DFT results

V_N–F complex near the Si3N4/polar GaN interface, interface 1 between GaN (Ga face, (0001)) and amorphous Si3N4, 3.4 Å into the Si3N4 / DFT-HSE06 (remark: one site in one model; not checked against measurements) / passivation reaction energy (negative if exothermic) exchanging atoms with F2 molecules (Fermi level at mid-gap of GaN) -4.45 eV / passivation reaction energy (negative if exothermic) from HF, releasing 1/2 H2 (Fermi level at mid-gap of GaN) -1.54 eV